Computed values

Q: What does r²SCAN give for Ta5Ge (space group Cmmm)?
A: The density of states within about 0.2 eV of the Fermi level is 0.634 states/eV per atom.

Q: What does GFN1-xTB (tight binding) give for TiS3 (titanium trisulfide) (space group Cmcm, No. 63) ((010) plane strained biaxially by +1.5%, remaining dimensions unchanged) (remark: doubtful: it relaxed to a cell whose proportions differ from the given one's by over 8%; without LO-TO splitting)?
A: The highest zone-center phonon frequency is 501 cm⁻¹.
Experiment gives unstrained TiS3 (P21/m) a highest zone-centre phonon of 559 cm⁻¹ (298 K, Ag mode, Raman).

Task: estimate the DD-r²SCANH+SOC result for Zn4S3Se (space group P-4m2, No. 115) (at a pressure of 16 GPa).
Answer: calculated smallest direct gap 4.013 eV

Task: estimate the r²SCAN result for Ba6HfO8 (space group Fm-3m, No. 225).
Answer: static dielectric constant 23.3

Q: What does PET-OMAD-S (machine-learned potential) give for Y2ScGaN4 (space group R3m)?
A: The bulk modulus is 179 GPa.

Q: What does r²SCAN+rVV10 give for NbSbO5 (space group P4/n)?
A: The hole mass (harmonic mean over directions) is 2.887 m_e.

Q: What does rVV10 give for InAlTe3 (space group C2/m, No. 12)?
A: The calculated band gap is 0.00 eV.

Task: estimate the HSE result for VPbO2 (space group R-3m, No. 166) (+3% uniaxial deformation along [1-100], cell otherwise fixed).
Answer: calculated band gap 0.00 eV

Task: estimate the GGA-PBEsol result for In2Au2Ag (space group P-3m1, No. 164).
Answer: bulk modulus 93 GPa

Task: estimate the PET-OMat-S (machine-learned potential) result for Sc4Mo2AsTe (space group Cmmm, No. 65) (remark: doubtful: it relaxed to a cell whose proportions differ from the given one's by over 8%; without LO-TO splitting).
Answer: highest zone-center phonon frequency 276 cm⁻¹

Task: estimate the PET-OMAD-S (machine-learned potential) result for LaNi2P2 (space group I4/mmm, No. 139).
Answer: shear modulus (Hill average) 67.47 GPa, Young's modulus (Hill average) 170.4 GPa, elastic constant C11 251.3 GPa, elastic constant C12 84.38 GPa, elastic constant C13 83.33 GPa and elastic constant C33 129.7 GPa

Task: estimate the HSE result for Pb2AlNbO6 (space group P4/mmm) (remark: doubtful: it includes the strain energy of another functional's geometry).
Answer: formation energy -2.21 eV per atom